Calculated properties

Task: estimate the rev-vdW-DF2 result for the reaction Ru(C6H6)(chd)* + O* → Ru(cyclo[CCHCHCHCHCH])(chd)* + OH* on Ru(10-15) precovered with 5.9 O per nm² (1.69 nm² cell, chd: 1,3-cyclohexadiene) (remark: this method missed its lab check on clean surfaces' barriers; the layer rearranges into a higher form than its reference, and a lower one may exist; an adsorbate's ring lies on the surface, and has nearly left its metal; the search may have missed a lower arrangement of the layer).
Answer: ETS − EIS, with the reactants adsorbed separately as the initial state 1.28 eV